When the S–N complex (S<sub>Si</sub>–N<sub>i</sub>) in silicon-I (charge 0, Cs symmetry, local vibrational mode: the 2nd highest of 3) is calculated with PBEsol at r2SCAN's lattice (remark: may depend on the cell's size and k-points), the harmonic wavenumber is 666 cm-1.
We ran r2SCAN+rVV10 on a loss peak (mostly the S-H stretch of hydrogen-bonded SH2 bonded to Zn; the higher in wavenumber of 2 such) in the infrared difference spectrum (after less before, reacting groups only, field normal to the surface, 20 cm-1 line width) of the step S-H* + MoO2Cl2 → S-MoO2Cl* + HCl on zinc-blende ZnS(110), with one H2S for each top Zn, a third of them split into SH and H (1.2 nm² cell) (remark: the product may have lower forms) and found that its harmonic wavenumber is 2246 cm-1.
When the band of the Si-O stretch of O bonded to Mg and Si (the higher in wavenumber of 2 such; one mode per cell) at the reacting site before the step Mg-O-H* + Hf(NMe2)4 → Mg-O-Hf(NMe2)3* + HNMe2 (earlier: MgCp2 binds at O-H and loses Cp as CpH, then H2O replaces the grafted group's Cp with OH, releasing CpH) on (101)-oriented alpha-cristobalite SiO<sub>2</sub> with 4.9 Q3 Si-OH surface sites per nm² (1.6 nm² supercell) is calculated with rev-vdW-DF2 (remark: such values missed their lab check in r2SCAN+rVV10; other bonds also changed, which the equation doesn't show), the harmonic wavenumber is 1071 cm-1.
We ran r2SCAN+rVV10 on the band of the umbrella of CH3 bonded to Al and Mo (one mode per cell) at the reacting site after the step AlMe3 → AlMe2* + Me* on uncovered (110) face of molybdenum (1.1 nm² supercell) (remark: such values missed their lab check in r2SCAN+rVV10; the product may have lower forms) and found that its harmonic wavenumber is 1223 cm-1 and its harmonic wavenumber with D in place of H is 923 cm-1.